Calculated properties

methylated amorphous SiO2 with 2.8 × 10¹⁴ Si-CH3/cm² and 1.4 × 10¹⁴ OH/cm² (SiOCH model), reaction O-H* + Ni(dmap)2 → O-Ni(dmap)* + Hdmap (Ni(dmap)2 = bis(1-dimethylamino-2-propoxo)nickel) at a full inhibitor layer of (dimethylamino)trimethylsilane (bound by SiMe3(NMe2) + H* → SiC3H9* + C2H7N; 0.7 per nm²), cell footprint 1.45 nm², gas pressure set to 10 Pa / transition-state theory on optB88-vdW//r2SCAN+rVV10 (remark: not checked against measurements; one patch of a glass that a learned potential made; the slab may have a lower form; with estimated vibrations) / Ea,des of the gaseous product at 250 °C (Arrhenius) 1.18 eV / log10 of the desorption rate constant of the gaseous product in s⁻¹ at 250 °C 8.1
Mo(CO)5* on a-HfO2 (6.7 OH/nm², formed via Mo(CO)6 → Mo(CO)5* + CO), reaction Mo(CO)5* + H2 → Mo(CO)4(H2)* + CO, cell footprint 1.19 nm², gas pressure set to 10 Pa / transition-state theory on rev-vdW-DF2//r2SCAN+rVV10 (remark: not checked against measurements; one patch of a glass that a learned potential made) / Ea,des of the gaseous product at 250 °C (Arrhenius) 0.24 eV / log10 of the desorption rate constant of the gaseous product in s⁻¹ at 250 °C 12.1